| compound | space group | system | observed | functional | result |
|---|---|---|---|---|---|
| TiCdAl$_{38}$Sb$_{40}$ | P$\bar{4}$ | - | - | r²SCAN+rVV10 | density ρ 4.28 g cm⁻³; signed distance to the hull of all other phases (positive above) 27 meV atom⁻¹; E$_{coh}$ 3.47 eV/atom |
| Sr$_{2}$LuS$_{3}$ | P$\bar{3}$m1 | - | - | r²SCAN | density ρ 5.11 g cm⁻³; signed distance to the hull of all other phases (positive above) 36 meV atom⁻¹; E$_{coh}$ 5.09 eV/atom; density of states at the Fermi energy 0.22 per eV per atom |
| KCuHfTeSe$_{2}$ | Cmcm | - | - | HSE06 | calculated direct band gap 0.56 eV; calculated SOC-corrected band gap 0.44 eV |
| Cu$_{3}$TiTa$_{3}$O$_{11}$ | Cc | - | - | r²SCAN | G 67 GPa; Young's modulus (Y) 181 GPa |
| DyFe₂B₆ | Immm | - | - | r²SCAN | atomic volume 8.9 Å³ per atom |
| (112) Ta$_{4}$PtP surface | P4/mcc | - | - | r²SCAN | electron work function 4.43 eV |
| Sm$_{6}$BeI$_{12}$ | R$\bar{3}$ | - | - | r²SCAN | density ρ 5.17 g cm⁻³; signed distance to the hull of all other phases (positive above) 53 meV atom⁻¹ |
| beta-SiC | - | temperature: 300, grain: 20 | thermal conductivity = 490 W/(m K) (β (3C), single crystal, 300 K) | r²SCAN | highest principal lattice thermal conductivity (LTC) at 300 K from an r2SCAN phonon BTE calculation 491.78 W/m-K; isotopically pure average lattice thermal conductivity at 300 K (r2SCAN, BTE) 572.03 W/m-K; four-phonon (4ph) share of scattering among the phonons responsible for heat transport at 300 K from the Peierls–Boltzmann equation in r2SCAN 1.3 %; phonon mean free path at 50% cumulative lattice thermal conductivity at 300 K (BTE, r2SCAN) 516.1 nm; aa component of the lattice thermal conductivity tensor at 300 K (BTE with r2SCAN force constants) 491.78 W/m-K; κ$_{L}$ along b at 300 K (r2SCAN, phonon BTE) 491.78 W/m-K |
| AuAlSnTe4 | I-4 | temperature: 600, bands: hse06, carriers: holes, doping: 19 | - | strained cells' levels (r²SCAN, without spin-orbit coupling) | valence-band deformation potential 2.5 eV |
| La$_{2}$Cu$_{2}$O$_{5}$ | Pnma | double counting: fixed, kelvin: 600 | - | r²SCAN+DMFT at 600 K with a fixed double counting, paramagnetic | DMFT spectral gap in the paramagnetic state 0.0 eV; maximum single-axis long-lived local moment of the paramagnetic phase from DMFT 0.51 μ_B; largest single-axis instantaneous local moment from dynamical mean-field theory 0.86 μ_B |
| MoO$_{3}$ | P2$_{1}$ | temperature: 300 | - | Boltzmann equation in r²SCAN+U | mean phonon thermal conductivity κ$_{ph}$ at 300 K calculated using r2SCAN with a Hubbard U correction 3.59 W/m-K; smallest principal value of the lattice thermal conductivity tensor at 300 K from the Boltzmann transport equation with r²SCAN+U 3.11 W/m-K; r2SCAN+U Boltzmann-transport phonon thermal conductivity anisotropy factor (highest/lowest direction) at T = 300 K 1.40; mean fractional linewidth ⟨Γ/ω⟩ at T = 300 K from the r2SCAN+U phonon Boltzmann equation 1.92 %; coherence fraction κ$_{C}$/κ$_{L}$ at 300 K (r2SCAN+U, BTE) 13.43 % |
| Mg$_{3}$CdTe$_{4}$ | P$\bar{4}$3m | - | - | r²SCAN | ion-clamped dielectric constant (r²SCAN) 5.49 |